Computed values

Rh in Fm-3m, dissolved K / optB86b-vdW on r2SCAN geometries (remark: the same calculation in r2SCAN missed its lab check on differences between solutes) / equilibrium activation energy of diffusion by vacancies, from its most stable site: 3.10 eV
W in Pm3̄n, cubic, dissolved Ir / RPBE on r2SCAN geometries (remark: the same calculation in r2SCAN missed its lab check on differences between solutes) / equilibrium activation energy of diffusion by vacancies, from its most stable site: 6.49 eV
Os in P6₃/mmc, hexagonal, dissolved Mn / PBEsol on r2SCAN geometries (remark: the same calculation in r2SCAN missed its lab check on differences between solutes) / equilibrium activation energy of diffusion by vacancies, from its most stable site: 6.52 eV
Au in Fm3̄m, cubic, dissolved Hf / DFT (r2SCAN) (remark: this method missed its lab check on differences between solutes) / equilibrium activation energy of diffusion by vacancies, from its most stable site: 1.80 eV